According to r²SCAN+rVV10, one NO molecule in vitreous As2Se3 (at one cell's bottleneck, centred 1.96 Å from the nearest atom of the undisturbed glass, closest contact N to Se 2.66 Å) (remark: a learned potential made the glass; the search can miss sites where the gas takes an electron or reacts) has a distance covered in the barrier-crossing hop of 3.2 Å, a maximum net host-atom displacement Δr_max for the jump of 1.6 Å, a diffusion barrier of that individual hop from its less stable site, with coarser settings of 0.17 eV and a hopping barrier for that one jump from its deeper minimum, using coarser settings of 0.43 eV.

At the r²SCAN+rVV10 level, one Ar atom in vitreous CaMgSi2O6 (at one cell's bottleneck, in a ring of 1 Ca, 2 Mg, 3 Si and 6 O atoms, centred 1.12 Å from the nearest atom of the undisturbed glass, closest contact Ar to O 2.60 Å) (remark: a learned potential made the glass; bonds of the glass change) shows a distance covered in the barrier-crossing hop of 4.0 Å, a maximum net host-atom displacement Δr_max for the jump of 1.3 Å, a diffusion barrier of that individual hop from its less stable site, with coarser settings of 0.45 eV and a hopping barrier for that one jump from its deeper minimum, using coarser settings of 1.37 eV.